formula, symmetry, system, theory, result
BaCuPbO4, I4mm, on the lattice of SrCuPbO4, DFT-PBEsol, average nearest-neighbor distance ⟨d_NN⟩ 2.059 Å; mean bond length between the Ba site and its 9 nearest neighbours 2.677 Å
Cu-Ag-In-Sn compound CuAgInSn, "P3m1, trigonal", "+3% biaxial strain parallel to (10-10), zero out-of-plane strain", DFT-PBEsol, average nearest-neighbor distance ⟨d_NN⟩ 2.640 Å; d_min(Cu–first shell) 2.603 Å; distance from Cu to its farthest first-shell neighbor 2.754 Å
TiNF, F-43m, on the lattice of HfNF, DFT-PBEsol, average nearest-neighbor distance ⟨d_NN⟩ 2.209 Å; mean bond length between the Ti site and its 8 nearest neighbours 2.209 Å
WCrB8 (tungsten chromium boride), "C2/m, monoclinic", "-4.5% biaxial strain parallel to (100), zero out-of-plane strain", DFT-PBE, average nearest-neighbor distance ⟨d_NN⟩ 1.779 Å; d_min(W–first shell) 2.128 Å; distance from W to its farthest first-shell neighbor 2.259 Å
SnGeSiSe6, "P2, monoclinic", "+1.6% biaxial strain parallel to (100), zero out-of-plane strain", DFT-PBEsol, average nearest-neighbor distance ⟨d_NN⟩ 2.364 Å; d_min(Ge–first shell) 2.390 Å; distance from Ge to its farthest first-shell neighbor 2.436 Å
ZnSiN2 (zinc silicon nitride), "R3m, rhombohedral", "+1.6% biaxial strain parallel to (0001), zero out-of-plane strain", DFT-PBE, average nearest-neighbor distance ⟨d_NN⟩ 1.808 Å; d_min(N–first shell) 1.671 Å; distance from N to its farthest first-shell neighbor 2.151 Å
MgNi2P (magnesium nickel phosphide), "Pnma, orthorhombic", "+1% [001] uniaxial strain, lateral dimensions fixed", DFT-PBEsol, average nearest-neighbor distance ⟨d_NN⟩ 2.325 Å; d_min(Ni–first shell) 2.231 Å; distance from Ni to its farthest first-shell neighbor 2.842 Å
rutile iridium dioxide, -, "-4.5% [001] uniaxial strain, lateral dimensions fixed", DFT-PBEsol, average nearest-neighbor distance ⟨d_NN⟩ 1.923 Å; d_min(O–first shell) 1.923 Å; distance from O to its farthest first-shell neighbor 1.947 Å
Fe-Co compound Fe3Co5, "Pmm2, orthorhombic", "+1.5% [001] uniaxial strain, lateral dimensions fixed", DFT-PBE, average nearest-neighbor distance ⟨d_NN⟩ 2.440 Å; d_min(Fe–first shell) 2.424 Å; distance from Fe to its farthest first-shell neighbor 2.493 Å
HfZr5N6 (hafnium zirconium nitride), "P-6m2, hexagonal", "+2.4% biaxial strain parallel to (11-20), zero out-of-plane strain", DFT-PBE, average nearest-neighbor distance ⟨d_NN⟩ 2.315 Å; d_min(N–first shell) 2.298 Å; distance from N to its farthest first-shell neighbor 2.371 Å
SiO2 (silicon dioxide), "I4/mmm, tetragonal", "+1.5% biaxial strain parallel to (001), zero out-of-plane strain", DFT-r2SCAN, average nearest-neighbor distance ⟨d_NN⟩ 1.617 Å; d_min(O–first shell) 1.615 Å; distance from O to its farthest first-shell neighbor 1.622 Å
SnGeSe4, -, atomically thin sheet, DFT-PBEsol, average nearest-neighbor distance ⟨d_NN⟩ 2.591 Å; geometric thickness (center to center of the outermost atoms) 3.124 Å; unit cell dimension a 3.685 Å; b-axis length 6.397 Å; mean bond length between the Se site and its 3 nearest neighbours 2.631 Å
TiO2-II, Pbcn, "-3% uniaxial strain along [010], other dimensions held", DFT-PBE, average nearest-neighbor distance ⟨d_NN⟩ 1.873 Å; d_min(Ti–first shell) 1.873 Å; distance from Ti to its farthest first-shell neighbor 2.077 Å
BaSrZr2O6 (barium strontium zirconium oxide), "P4/mmm, tetragonal", "+2.4% [001] uniaxial strain, lateral dimensions fixed", DFT-r2SCAN, average nearest-neighbor distance ⟨d_NN⟩ 2.273 Å; d_min(Zr–first shell) 2.090 Å; distance from Zr to its farthest first-shell neighbor 2.139 Å
SiC, P63mc, "+1.6% biaxial strain in the (0001) plane, other dimensions held", DFT-PBE, average nearest-neighbor distance ⟨d_NN⟩ 1.907 Å; d_min(C–first shell) 1.905 Å; distance from C to its farthest first-shell neighbor 1.921 Å
rutile stannic oxide, "P42/mnm, tetragonal", "+1.6% [001] uniaxial strain, lateral dimensions fixed", DFT-PBEsol, average nearest-neighbor distance ⟨d_NN⟩ 2.067 Å; d_min(O–first shell) 2.067 Å; distance from O to its farthest first-shell neighbor 2.084 Å
Ge2SbGaTe5, "P3m1, trigonal", "+3% biaxial strain parallel to (0001), zero out-of-plane strain", rev-vdW-DF2, average nearest-neighbor distance ⟨d_NN⟩ 2.968 Å; d_min(Te–first shell) 2.825 Å; distance from Te to its farthest first-shell neighbor 3.226 Å
LuSe (lutetium monoselenide), "Fm-3m, cubic", same cell size and shape as LuS, DFT-PBE, average nearest-neighbor distance ⟨d_NN⟩ 2.689 Å; mean bond length between the Se site and its 6 nearest neighbours 2.689 Å
Al2GaP2Sb, "P3m1, trigonal", same cell size and shape as GaAl2P2As, DFT-PBEsol, average nearest-neighbor distance ⟨d_NN⟩ 2.343 Å; mean bond length between the Sb site and its 4 nearest neighbours 2.519 Å
Cd2MgS3, I-4m2, on the lattice of Cd2MgSe3, DFT-PBEsol, average nearest-neighbor distance ⟨d_NN⟩ 2.604 Å; mean bond length between the S site and its 4 nearest neighbours 2.615 Å
Ti4Co7Ge6 (titanium cobalt germanide), "Im-3m, cubic", same cell size and shape as Zr4Co7Ge6, DFT-PBE, average nearest-neighbor distance ⟨d_NN⟩ 2.530 Å; mean bond length between the Ti site and its 12 nearest neighbours 2.810 Å
Ti3VO6 (titanium vanadium oxide), "R3, rhombohedral", "+2.25% [11-20] uniaxial strain, lateral dimensions fixed", DFT-PBEsol, average nearest-neighbor distance ⟨d_NN⟩ 1.989 Å; d_min(V–first shell) 2.035 Å; distance from V to its farthest first-shell neighbor 2.053 Å
ZnBe3O3Se, "Pm, monoclinic", same cell size and shape as Be3ZnO3S, DFT-PBEsol, average nearest-neighbor distance ⟨d_NN⟩ 1.712 Å; mean bond length between the Se site and its 4 nearest neighbours 2.195 Å
Bi2S3 (bismuth trisulfide), "R-3m, rhombohedral", "+1.5% biaxial strain parallel to (0001), zero out-of-plane strain", r2SCAN+D3(BJ), average nearest-neighbor distance ⟨d_NN⟩ 2.788 Å; d_min(Bi–first shell) 2.737 Å; distance from Bi to its farthest first-shell neighbor 2.991 Å
Re2YSiC, "Cmcm, orthorhombic", under +3.6% shear between [010] and [001], DFT-PBEsol, average nearest-neighbor distance ⟨d_NN⟩ 2.190 Å; d_min(Y–first shell) 2.691 Å; distance from Y to its farthest first-shell neighbor 2.714 Å
WIrO4 (tungsten iridium oxide), "Pmmm, orthorhombic", "+1% [100] uniaxial strain, lateral dimensions fixed", DFT-PBE, average nearest-neighbor distance ⟨d_NN⟩ 1.993 Å; d_min(W–first shell) 1.953 Å; distance from W to its farthest first-shell neighbor 2.067 Å
MgAl2O4 (magnesium aluminum oxide), "Imma, orthorhombic", "+2.4% biaxial strain parallel to (010), zero out-of-plane strain", DFT-PBE, average nearest-neighbor distance ⟨d_NN⟩ 1.889 Å; d_min(O–first shell) 1.813 Å; distance from O to its farthest first-shell neighbor 2.113 Å
GeSb2Te4 (GST124), -, atomically thin sheet, DFT-PBEsol, average nearest-neighbor distance ⟨d_NN⟩ 2.957 Å; geometric thickness (center to center of the outermost atoms) 10.74 Å; unit cell dimension a 4.206 Å; mean bond length between the Sb site and its 6 nearest neighbours 3.053 Å
Ba2PdWO6, Fm-3m, on the lattice of Ba2NiWO6, DFT-PBEsol, average nearest-neighbor distance ⟨d_NN⟩ 2.109 Å; mean bond length between the Pd site and its 6 nearest neighbours 2.102 Å
GeSi2N4, Pm, "-3.6% biaxial strain in the (100) plane, other dimensions held", DFT (LDA), average nearest-neighbor distance ⟨d_NN⟩ 1.704 Å; d_min(Si–first shell) 1.683 Å; distance from Si to its farthest first-shell neighbor 1.721 Å
AuNi2Sn, P-6m2, on the lattice of AuCu2Sn, DFT-PBEsol, average nearest-neighbor distance ⟨d_NN⟩ 2.526 Å; mean bond length between the Ni site and its 8 nearest neighbours 2.584 Å
MgZnSe2, Cm, "+2.4% uniaxial strain along [001], other dimensions held", DFT-PBEsol, average nearest-neighbor distance ⟨d_NN⟩ 2.493 Å; d_min(Mg–first shell) 2.555 Å; distance from Mg to its farthest first-shell neighbor 2.620 Å